an O vacancy near the interface of amorphous Al2O3 on amorphous InGa3Zn2O8, 1.9 Å into the amorphous Al2O3 from interface 1, at a site bonded to 2 Al + 1 Ga by r2SCAN (remark: one site in one model; one charge is only metastable; the same calculation in HSE06 missed its lab check) => thermodynamic charge-state transition energy (+1/0) measured from the valence band top of amorphous InGa₃Zn₂O₈ 2.13 eV
[CH₃C(O)OH···cyclo-(CH₂SiH₂CH₂SiH₂)]‡ transition state on the gas-phase pathway to CH₃SiH₂CH₂SiH₂OC(CH₃)O, singlet path; second reactant: a molecular model of a carbosilane ring of two Si; surface modeled: a low-k organosilicate by ωB97X-D3(BJ) => unsigned imaginary frequency ν_i 1201 cm⁻¹, sum of Hirshfeld charges on the atoms of the first reactant -0.02 e
TaN (P6̄m2), unsupported (101̄0) film with a thickness of 0.51 nm, made, 4 atomic layers, unlike faces with the top one Ta-terminated, 300 K, current along [1-210] by PBEsol + non-self-consistent spin-orbit coupling on rescaled r2SCAN geometries (remark: not checked against measurements; a lower magnetic state may have been missed) => ballistic Landauer conductance per unit width at μ − E_F = -0.2 eV 6.46 G₀/nm, ballistic Landauer conductance per unit width at μ − E_F = -0.1 eV 6.34 G₀/nm, ballistic Landauer conductance per unit width at μ − E_F = +0.1 eV 5.06 G₀/nm, ballistic Landauer conductance per unit width at μ − E_F = +0.2 eV 5.40 G₀/nm
pristine rutile SnO₂(110), reaction Sn* + SiF4(g) → [1 Si in Sn's place]* + SnF4(g) at a top Sn atom (originally bonded to 5 O), 1.29 nm² cell by r2SCAN+rVV10 (remark: not checked against measurements; sensitive to the slab's thickness) => ΔE_conv 3.26 eV
F-loss channel forming NbCl⁻ in DEA to gaseous NbFCl by PBE0-D3(BJ)//ωB97X-D3(BJ) (remark: not checked against measurements; a ground state's spin is unsure) => thermochemical onset at 0 K 5.18 eV
substitutional Cl at the Rh site of the Σ5 (310)[001] symmetric tilt grain boundary in CsCl-type RhAl, one solute atom per 0.84 nm² by RPBE (remark: not checked against measurements) => Rice-Wang change in work of separation per solute atom, solute left in its as-cleaved position (negative if embrittling) -3.94 eV
Sn/1H-NbS₂ free-standing monolayer with one S2 double vacancy, both S atoms of a column removed (one Sn atom) by RPBE on rev-vdW-DF2 geometries (remark: the same calculation in r2SCAN+rVV10 missed its lab check) => transition-state energy for penetration relative to the free atom -1.15 eV, energy relative to an adatom on the pristine sheet at the transition state for passing through 2.32 eV
zinc-blende ZnS(110), with one H2S for each top Zn, a third of them split into SH and H, band of the S-H stretch of SH bonded to three Zn (2 modes per cell), 1.2 nm² cell by PBEsol => mean internuclear distance r of the bonds taking part in the stretch 1.369 angstrom
amorphous SiBCN with 8 at.% H (Si₂₈B₂₄N₅₄C₈H₁₀ model), reaction Si-N + H2 → Si-H + H-N of one molecule with one Si-N bond, at one 1.82 Å bond picked for a low transition state, with the attacked Si bonded to 4 N, and the leaving N to 1 B and 2 Si at angles of 78° and 136° to the bond by r2SCAN on r2SCAN+rVV10 geometries (remark: the same calculation in r2SCAN+rVV10 missed its lab check on reaction energies; the glass is a bond-switching model; other bonds change too; this glass's gap and easiest reactions may be those of defects; the molecule splits at another bond first) => energy change on reaction, starting from the free gas and the gas-free glass (negative when favoured) 0.44 eV
Al-doped polar orthorhombic (Pca2_1) Hf₀.₅Zr₀.₅O₂ with Al on 6.25% of cation sites, compensating vacancies on 1.56% and uncompensated vacancies on 1.56% of the O sites, stress-free, one quasi-random Hf15Zr15Al2O62 cell, single domain, axis 1 the long one and 3 along the polarization as counted from fluorite by r2SCAN+rVV10 (remark: not checked against measurements) => stiffness tensor element c11 332 GPa, stiffness tensor element c22 386 GPa, stiffness tensor element c33 382 GPa, stiffness tensor element c23 129 GPa, stiffness tensor element c13 96 GPa, stiffness tensor element c12 134 GPa
Au (FCC) Sigma 11 (441)/(2̄2̄5)[11̄0] asymmetric tilt GB by r2SCAN (remark: not checked against measurements; a lower structure may exist; the work of separation may be too high; may not be converged; may depend on the cell's size) => separation work 1.71 J m⁻²
bond scission in CH₂* yielding CH* + H* on Si-terminated TiSi(210) (axes chosen so that b < c < a) by rev-vdW-DF2 => d_TS(C-H), breaking bond 1.65 angstrom, modulus of the imaginary harmonic frequency of the transition structure on a rigid slab 1057 cm⁻¹, q_Bader(ads) at the TS -1.45 e, ZPE correction to the forward barrier -0.14 eV
a-Al₂O₃ functionalized with OH at 7.2 groups/nm², Si atom (bonded to F and 3 C) of intact adsorbed SiMe3F, coverage 0.90 per nm² by PBEsol ΔSCF on r2SCAN+rVV10 geometries (remark: not checked against measurements; one small patch, and a learned potential made the glass; the surface is metastable, as it has a lower form) => core-level Si 2p3/2 binding-energy shift (relative to Si bonded to F and 3 C in gaseous SiMe3F) 0.18 eV
CH₃CC* → CH₂CC* + H* on the Si-terminated CoSi₂(111) surface by r2SCAN+rVV10//rev-vdW-DF2 (remark: not checked against measurements) => ΔE of reaction with adsorbates at infinite separation 0.27 eV
the reaction HCl* → Cl* + H* on Ni/Si-terminated NiSi(010) (axes b < a < c) by harmonic transition-state theory on optB88-vdW//rev-vdW-DF2 (remark: the same calculation in rev-vdW-DF2 missed its lab check on barriers) => log₁₀ of the forward rate constant k_f (s⁻¹) at 200 °C 11.5, log₁₀ of the forward rate constant k_f (s⁻¹) at 300 °C 11.5, log₁₀ of the forward rate constant k_f (s⁻¹) at 400 °C 11.5, common logarithm of the rate constant of the back reaction in s⁻¹ per site, at 300 °C and unit coverages -0.8, log10 of the reactive sticking coefficient at 300 °C -0.5
H₂S adsorption on fluorinated monoclinic HfO₂(001), bridging F coverage 7.6 nm⁻², coverage 0.95 per nm², intact by RPA+rSE@PBEsol//r2SCAN+rVV10 (remark: not checked against measurements; one of several forms of this termination; the surface is metastable, as it has a lower form) => adsorption energy (negative if bound) -0.93 eV